DFT results

ilmenite polymorph of SrCeO3, unstressed by HSE06 on r²SCAN+rVV10 geometries (remark: not checked against measurements; the ilmenite-type cell's phonons weren't tested) → E − E_perovskite 96.2 meV per formula unit
a-Ga-Zn-O (cation ratio Ga:Zn = 1:5), Zn atom (with a share of the trapped electrons; neighbours O at 1.95 and 2.11 Å; H at 2.01 Å; nearest metal Ga at 2.39 Å; 1.44 Å from the defect) at an O vacancy holding one H (charge -1; as H on metal; the missing O was bonded to 1 Ga and 3 Zn; nearest metals Zn at 1.4 Å, Zn at 1.9 Å, Zn at 2.0 Å, Ga at 2.3 Å and Zn at 3.3 Å) by DFT (r2SCAN) (remark: not checked against measurements; a learned potential made the glass; it may ionize in a larger cell; metals trap two of the electrons, and in HSE06 such forms are almost never as stable as charge +1; without the cell's charged background, about 0.2 eV higher per unit of positive charge; with the core hole its sign may differ) → initial-state Zn 1s binding energy relative to the average for zinc in the defect-free film 0.94 eV, defect-induced initial-state shift in the Zn 1s binding energy of the same atom 0.91 eV
single Pt atom adsorbed on unsupported monolayer h-BN with an O-substituted B vacancy (3 rim sites occupied by O), initial adsorption site, periodic layer of 71 atoms per supercell by HSE06+rVV10 on r²SCAN+rVV10 geometries → highest occupied level relative to vacuum on the atom side -5.83 eV, LUMO energy referenced to vacuum at the atom-bearing face -2.87 eV
isolated neutral V–Sb diatomic system, b = 0 trajectory on the lowest electronic state found, as a function of relative translational energy by scalar-relativistic LDA (remark: not checked against measurements) → minimum interatomic separation R_min in a collision at 1 eV 1.855 Å, minimum interatomic separation R_min in a collision at 3 eV 1.779 Å, minimum interatomic separation R_min in a collision at 10 eV 1.611 Å, minimum interatomic separation R_min in a collision at 30 eV 1.390 Å, minimum interatomic separation R_min in a collision at 100 eV 1.116 Å, minimum interatomic separation R_min in a collision at 300 eV 0.850 Å
amorphous HfO2 with 6.7 OH per nm², etch step *Hf + *OH + HI(g) → *Hf-I + H2O(g) (HI turning OH into H2O), 1.19 nm² cell by HSE06-D3(BJ)//r²SCAN+rVV10 (remark: not checked against measurements; no saddle was found; one patch of a glass that a learned potential made) → overall activation barrier including product desorption (maximum energy increase from any state to a subsequent one) 0.76 eV
amorphous In-Ga-Zn-O (In:Ga:Zn = 1:3:2), In atom (with a share of the trapped electrons; neighbours O at 2.15, 2.22, 2.23 and 2.36 Å; nearest metal Zn at 2.52 Å; 2.73 Å from the defect) at an O vacancy holding one H (charge -1; as H on metal; the missing O was bonded to 1 In, 1 Ga and 2 Zn; nearest metals Ga at 1.5 Å, Zn at 1.9 Å, Zn at 2.6 Å, In at 2.7 Å and Ga at 3.6 Å) by r²SCAN ΔSCF (remark: not checked against measurements; a learned potential made the glass; it may ionize in a larger cell; metals trap two of the electrons, and in HSE06 such forms are almost never as stable as charge +1; without the cell's charged background, about 0.2 eV higher per unit of positive charge) → ΔBE(In 3d) relative to the In mean in the defect-free film -0.79 eV
bare Mo(110) versus amorphous SiO2 with 4.1 Si-CH3 per nm², initial uptake of MoCl5 after the inhibitor (dimethylamino)trimethylsilane (100 Pa; a full layer wherever it stays), precursor supplied at 10 Pa by transition-state theory on optB88-vdW//r²SCAN+rVV10 (no better than guessing on published processes) (remark: r2SCAN+rVV10 missed its lab check on sticking probabilities; first steps on ideal surfaces, not a film's selectivity; one patch of a glass that a learned potential made; the limits are for a further step that takes 1 s or no time; the slab may have a lower form; this approach missed its lab check on selectivity; uptake on Mo(110) may be too high) → lower limit of log10 of the uptake rate on Mo(110) over that on methylated SiO2 (250 °C) 17.0, lower limit of log10 of the uptake rate on Mo(110) over that on methylated SiO2 (400 °C) 14.4, lower limit of log10 of the uptake rate on Mo(110) over that on methylated SiO2 (550 °C) 12.6, upper limit of log10 of the uptake rate on Mo(110) over that on methylated SiO2 (250 °C) 20.6, upper limit of log10 of the uptake rate on Mo(110) over that on methylated SiO2 (400 °C) 17.2, upper limit of log10 of the uptake rate on Mo(110) over that on methylated SiO2 (550 °C) 15.0
interstitial Mo inside the layer in free-standing monolayer 2H-WSe2 by r²SCAN+rVV10 (remark: the same atoms are lower as another defect; not checked against measurements) → binding energy of the free neutral atom to the sheet (positive if bound) 0.83 eV
same-plane pair of adjacent sulfur vacancies in an isolated GaS monolayer by r²SCAN+rVV10+SOC (remark: such values missed their lab check) → (0/-) level relative to the valence band maximum 1.67 eV, (0/-) level's depth below the conduction band minimum 1.13 eV, ε(0/-1) − E_vac -4.82 eV, (-/2-) level relative to the valence band maximum 2.72 eV, (-/2-) level's depth below the conduction band minimum 0.09 eV, ε(-1/-2) − E_vac -3.77 eV
Pca2₁ HfO2 with 3.12% Ca on cation sites, compensated by vacancies on 1.56% of O sites, (001)-oriented film at -3% epitaxial strain, biaxial, one Hf31CaO63 special quasirandom structure, uniform switching through the t-phase by DFT (PBEsol) (remark: not checked against measurements) → polarisation switching barrier 67.0 meV per formula unit, reaction energy of polarization switching, E_final − E_initial, without dopant rearrangement 22.3 meV per formula unit, c-axis spontaneous polarization, half the polarization change on switching 58.2 μC/cm²
cubic SiC (3C, F-43m) with 3.12% of the carbon atoms replaced by arsenic (1.5×10²¹ cm⁻³), periodic charge-neutral doping, pristine r2SCAN lattice constants, SOC not included by HSE06 on r²SCAN geometries (remark: not checked against measurements) → Fermi level relative to the conduction band minimum in the rigid-band model of the undoped host with the same number of electrons 0.658 eV, DOS(E_F) of the pristine host under equivalent rigid-band electron doping 3.9e+21 per eV per cm³
4H-SiC, V(Si)–H(i) center, 4H polytype, charge -2, spin 1/2, on the quasi-cubic site of Si, about C1 symmetry, nucleus: C with 4 Si at 1.87 to 1.90 Å, 2.91 Å from the atom with the most spin by DD-PBE0 on HSE06 geometries → ¹³C isotropic hyperfine parameter a_iso 15.1 MHz, axial component b of the carbon-13 hyperfine tensor (A∥ = a + 2b) 4.43 MHz, atomic spin population (Voronoi partitioning) 0.040 electrons
amorphous In-Ga-Zn-O (In:Ga:Zn = 1:3:6), O atom (bonded to 1 Ga and 3 Zn at 1.83 to 2.25 Å), defect-free quenched configuration #1 by LAK on r²SCAN geometries (remark: such values missed their lab check; a learned potential made the glass) → ¹⁷O NMR quadrupolar coupling parameter C_Q 2.43 MHz
inward diffusion of C at the Co/Si-terminated CoSi(100) surface, 1.3 C atoms/nm², from its most stable site on the surface to that up to 2.15 Å deep by RPBE on rescaled rev-vdW-DF2 geometries (remark: not checked against measurements) → overall activation barrier E_a (not ZPE-corrected) 0.72 eV
AlB2 (P6/mmm) by RPBE//rev-vdW-DF2 (remark: not checked against measurements) → ΔH_f(298 K), harmonic approximation -0.043 eV per atom
4.5×10²⁰ cm⁻³ Bi-doped SiC (polytype 3C, F-43m, Si-site dopant fraction 0.926%), periodic charge-neutral doping, pristine r2SCAN lattice constants, SOC not included by LAK on r²SCAN geometries (remark: not checked against measurements) → energy shift of the top of the valence band on doping, with the cores of the host atoms lined up -0.018 eV, retained spectral weight at the valence band maximum (VBM) 99 %, Bi share of the VB edge 0.3 %, change in CBM energy due to doping, with the host atom cores as reference -0.029 eV, conduction-band-edge spectral weight after doping 99 %, CBM weight on Bi 1.9 %
aqueous-phase Si-O bond-breaking reaction between the H2PO4⁻ anion and Si(OH)3-OH, extra explicit waters: 3, etchant: 1 M, mechanism: associative, path: alternative to the lowest found by r²SCAN-D4/SMD//B3LYP-D4 (remark: this method missed its lab check) → ΔG‡ at 25 °C (maximum rise in G from the reactants or any prior minimum) 49.4 kJ mol⁻¹
aqueous cleavage of the Si-N bond of Si(SiH3)(NH2)2-NHSiH3 (a cluster model of silicon-rich nitride) by HF with H3O⁺, extra explicit H2O: 3, etchant: 1 mol/L, preassociated, mechanism: associative by r²SCAN-D4/SMD//B3LYP-D4 (remark: this method missed its lab check; the change with temperature is unreliable; probably overstates the barrier, as another protonated group would leave first; ωB97M-V's Si-N barriers are far below those from measured etch rates) → per-bond log10 TST rate (rate in s⁻¹) for 1 M preassociated etchant at T = 80 °C 8.2
(21-33) twin boundary in hexagonal close-packed zirconium by r²SCAN + Landauer transport (remark: this method missed its lab check; may depend on the cell's size) → Sharvin-corrected specific resistance 2.58 fΩ m², average reflection probability R 57.0 %, Landauer–Büttiker conductance per unit area 0.2210 ×10¹⁵ S/m²
MoOBr surface species on a Mo3Si(110) slab with silicon termination by optB88-vdW//rev-vdW-DF2 (remark: the same calculation in rev-vdW-DF2 missed its lab check on binding energies) → ΔG_ads (harmonic approximation, 200 °C, 10 Pa) -3.68 eV, ΔG_ads (harmonic approximation, 300 °C, 10 Pa) -3.39 eV, ΔG_ads (harmonic approximation, 400 °C, 10 Pa) -3.10 eV
ScF3(100) at its fivefold site, reaction Sc* + 3 F* + Hacac(g) → Sc vacancy + ScF2(acac)(g) + HF(g) at a top Sc atom (originally bonded to 5 F), 1.62 nm² cell by r²SCAN+rVV10 (remark: this method missed its lab check on which materials etch; the vacancy's form may be peculiar to r2SCAN+rVV10) → net reaction energy per atom removed 4.51 eV
amorphous form of HfF4, reaction HfH2* + F* + H2(g) → HfH3* + HF(g) at a top Hf atom (originally bonded to 6 F), cell area 1.39 nm² by RPBE//r²SCAN+rVV10 (remark: not checked against measurements; includes a rearrangement of the surface; one site of one small amorphous model) → ΔE_uptake of the ligand 1.44 eV
clean GaAs(001)-β2(2×4), reaction PH3(g) → PH2* + H* (dissociative adsorption; PH2 goes to the Ga atom and H to the As atom) at a threefold atom at the trench's edge and the dimer atom that it bears (bare Ga and bare As), 2.55 nm² cell by r²SCAN+rVV10 (remark: this method missed its lab check on barriers) → E_a from the adsorbed state 1.21 eV, ΔE_TS with reactants at infinite separation as reference 0.38 eV, reverse barrier 1.15 eV
monoclinic ZrO2, point defect Re(Zr), total magnetization (μB): 0 for q = +3, 1 for q = +2 by hybrid DFT (HSE06) (remark: such energies were too low in their lab check) → vertical emission energy for radiative electron capture at charge state +3 2.90 eV, optical ionization energy (vertical) for electron detrapping from charge +2 4.71 eV